- rhombohedral Cd$_3$HgSb$_4$As$_3$P in R3m, rhombohedral: MACE-MPA-0 (machine-learned potential) formation enthalpy 0.1 eV per atom
- tetragonal In$_4$PAsN$_2$ in P$\bar{4}$2m, tetragonal: GGA-PBEsol formation enthalpy 0.1 eV per atom
- tetragonal zinc orthosilicate in I$\bar{4}$2m, tetragonal: r2SCAN+D3(BJ)-ATM (remark: doubtful: it includes the strain energy of another functional's geometry) formation enthalpy -2.2 eV per atom; vs experimental value: Zn2SiO4 (phenakite type, R-3): formation enthalpy -1636.8 kJ/mol
- rhombohedral LaHfAs$_2$ in R$\bar{3}$m, rhombohedral: r²SCAN formation enthalpy -1.5 eV per atom
- monoclinic SnSiO$_4$ in P2/c, monoclinic: r2SCAN+rVV10 formation enthalpy -2.4 eV per atom
- cubic IrPtAl$_2$ in Fm$\bar{3}$m, cubic: r2SCAN+rVV10 formation enthalpy -0.9 eV per atom
- rhombohedral Ga$_5$P$_3$AsSb in R3m, rhombohedral: PET-MAD-S 1.6 (machine-learned potential) formation enthalpy -0.4 eV per atom
- Mg2WCu3 in P4/mmm: WC (remark: doubtful: it includes the strain energy of another functional's geometry) formation enthalpy 0.1 eV per atom
- monoclinic CdPt$_2$Si$_2$ in C2/m, monoclinic: rev-vdW-DF2 formation enthalpy -0.4 eV per atom
- h-yttrium indate: MACE-MPA-0 (machine-learned potential) formation enthalpy -2.7 eV per atom
- tetragonal In$_4$GaP$_4$As in I$\bar{4}$m2, tetragonal: DFT-LDA formation enthalpy -0.2 eV per atom
- TiW2Ru in Immm: GGA-PBEsol formation enthalpy -0.2 eV per atom
- MgBePb2P4 in I-4: HSE (remark: doubtful: it includes the strain energy of another functional's geometry) formation enthalpy -0.1 eV per atom
- tetragonal Tl$_2$HSBr in P4mm, tetragonal: DFT-LDA formation enthalpy -0.5 eV per atom
- monoclinic AgAu$_3$TeSe in Cm, monoclinic: r2SCAN+D3(BJ) formation enthalpy 0.0 eV per atom
- orthorhombic SnGeO$_4$ in Pmmm, orthorhombic: RPA@r2SCAN formation enthalpy -1.8 eV per atom
- Be2Zn3CdSe4Te2 in P1: r2SCAN+SOC formation enthalpy -0.7 eV per atom
- cubic TiTaMo$_2$ in Fm$\bar{3}$m, cubic: GGA-PBEsol formation enthalpy -0.1 eV per atom
- monoclinic copper(II) cyanamide in P2$_1$/c, monoclinic: r2SCAN+rVV10 formation enthalpy 0.3 eV per atom
- trigonal V$_3$ZrS$_5$Te$_3$ in P3m1, trigonal: DFT-LDA (remark: doubtful: it includes the strain energy of another functional's geometry) formation enthalpy -0.8 eV per atom
- K2RbH3 in #71: r²SCAN formation enthalpy -0.2 eV per atom
- monoclinic CsKO$_2$Cl in Cm, monoclinic: WC (remark: doubtful: it includes the strain energy of another functional's geometry) formation enthalpy -1.3 eV per atom
- tetragonal MgPt$_5$As in P4/mmm, tetragonal: vdW-DF-C09 formation enthalpy -0.4 eV per atom
- tetragonal SrCuSi in I4$_1$md, tetragonal: AM05 formation enthalpy -0.3 eV per atom
- hexagonal BaNiZn in P6$_3$/mmc, hexagonal: r2SCAN+rVV10 formation enthalpy -0.1 eV per atom
- LaTa2Ge2 in I4/mmm: DFT-LDA formation enthalpy -0.6 eV per atom
- tetragonal MgSn$_2$ZnSe$_4$ in P$\bar{4}$2m, tetragonal: r²SCAN formation enthalpy -0.6 eV per atom
- rhombohedral Ta$_2$Nb$_3$Mn in R$\bar{3}$m, rhombohedral: HSE formation enthalpy 0.2 eV per atom
- cubic ScPtAs in F$\bar{4}$3m, cubic: SCAN formation enthalpy -1.4 eV per atom
- orthorhombic MgCd$_3$As$_8$ in C222, orthorhombic: GGA-PBEsol formation enthalpy -0.1 eV per atom
- Mg2CdO3 in P4/nmm: WC (remark: doubtful: it includes the strain energy of another functional's geometry) formation enthalpy -2.2 eV per atom
- orthorhombic Na$_3$TaSe$_2$S$_2$ in Fmm2, orthorhombic: AM05 formation enthalpy -1.0 eV per atom